[r2SCAN+rVV10] SrAl2Se4 (strontium aluminum selenide) (space group No. 66): modulus of rigidity (G) = 23.0 GPa, elastic modulus (E) = 57.0 GPa, Poisson's coefficient ν = 0.24, crystallographic density Dx = 4.09 g/cc, B = 35.6 GPa, universal anisotropy index (5G_V/GR + KV/KR − 6) = 0.48
[r²SCAN] Sr-Mg-Ag compound Sr12MgAg6 (space group No. 204): modulus of rigidity (G) = 8.5 GPa, elastic modulus (E) = 22.2 GPa, Poisson's coefficient ν = 0.30, crystallographic density Dx = 3.87 g/cc, B = 18.9 GPa, universal anisotropy index (5G_V/GR + KV/KR − 6) = 0.11
[r²SCAN] Fe5Ge (iron germanide) (space group No. 164): modulus of rigidity (G) = 45.7 GPa, elastic modulus (E) = 125 GPa, Poisson's coefficient ν = 0.37, crystallographic density Dx = 8.14 g/cc, B = 164 GPa, universal anisotropy index (5G_V/GR + KV/KR − 6) = 15
[r²SCAN] Y3AgN (yttrium silver nitride) (space group No. 74): modulus of rigidity (G) = 45.7 GPa, elastic modulus (E) = 117 GPa, Poisson's coefficient ν = 0.28, crystallographic density Dx = 5.96 g/cc, B = 89.7 GPa, universal anisotropy index (5G_V/GR + KV/KR − 6) = 0.14
[r²SCAN] In2K4Si8O21 (space group No. 14): modulus of rigidity (G) = 34.3 GPa, elastic modulus (E) = 84.7 GPa, Poisson's coefficient ν = 0.24, crystallographic density Dx = 3.09 g/cc, B = 48.5 GPa, universal anisotropy index (5G_V/GR + KV/KR − 6) = 0.97
[r²SCAN] Hf2IrAu3 (space group P4mm): modulus of rigidity (G) = 44.7 GPa, elastic modulus (E) = 124 GPa, Poisson's coefficient ν = 0.39, crystallographic density Dx = 17.6 g/cc, B = 184 GPa, universal anisotropy index (5G_V/GR + KV/KR − 6) = 16
[r²SCAN] dhcp aluminium: modulus of rigidity (G) = 42.6 GPa, elastic modulus (E) = 111 GPa, Poisson's coefficient ν = 0.30, crystallographic density Dx = 2.80 g/cc, B = 91.5 GPa, universal anisotropy index (5G_V/GR + KV/KR − 6) = 0.04 [expt.: Al (Fm-3m): shear modulus 27 GPa (291 K), Young's modulus 68 GPa (bonding wire), bulk modulus 77 GPa (approximate value); Al (face-centered cubic, Fm-3m): Poisson's ratio 0.34; Al (fcc, Fm-3m): density 2.71 g/cm³ (293 K)]
[r²SCAN] Ca5Ta4O15 (calcium tantalum oxide) (space group No. 165): modulus of rigidity (G) = 73.4 GPa, elastic modulus (E) = 190 GPa, Poisson's coefficient ν = 0.29, crystallographic density Dx = 6.39 g/cc, B = 153 GPa, universal anisotropy index (5G_V/GR + KV/KR − 6) = 0.11